Task: estimate the SevenNet-0 (machine-learned potential) result for BeHg3S4 (space group P-43m).
Answer: enthalpy of formation -0.3 eV atom⁻¹

Task: estimate the DFT (PBEsol) result for the (100) surface plane of Ag4AuPd (space group C2/m, no. 12) (t_film = 8.5 Å).
Answer: work function 4.3 eV